| crystal | case | method | remark | kinetic energy of the atoms that stay (at the run's end, after 320 fs) [eV] | gain in potential energy (at the run's end, after 320 fs) [eV] | energy carried off by the damping that stands for the surrounding solid (at the run's end, after 320 fs) [eV] |
|---|---|---|---|---|---|---|
| initially adsorbate-free p(2×2) asymmetric-dimer Si(100) slab with F added at an areal density of 13.5 nm⁻² | one impact of a neutral 15 eV Ar atom, incident along the normal, on a line that passes 0.72 Å from F 1.0 Å above the top and 1.81 Å from Si 0.2 Å below the top, slab at 0 K | r2SCAN molecular dynamics | one trajectory, not a mean | 4.47 | 6.25 | 3.52 |